Calculated properties

* SrHI (space group P4/nmm), for T = 300 K: r2SCAN+rVV10 κ_L,a 3.1 W/(m·K), b-axis lattice thermal conductivity 3.1 W/(m·K), κ_ph ∥ c 1.6 W/(m·K)
* Sr3SiO (space group Imma), hole-type charge carriers: r2SCAN + spin-orbit coupling (remark: The undoped crystal's own electrons and holes change the coefficient by 10 μV/K or more up to 10¹⁸ per cm³ at 600 K and up to 10¹⁹ at 900 K, and the second set's often at heavier doping and lower temperature too. Those values hang on the gap, and on giving electrons and holes the same relaxation time. r2SCAN usually makes a gap too narrow. HSE06 gives these bands a gap of 0.58 eV) Seebeck coefficient α for a doping density of 1e+18/cm³ at 900 K 63 uV/K, Seebeck coefficient α for a doping density of 1e+19/cm³ at 900 K 280 uV/K, Seebeck coefficient α for a doping density of 1e+20/cm³ at 900 K 203 uV/K, Seebeck coefficient α for a doping density of 1e+21/cm³ at 900 K 78 uV/K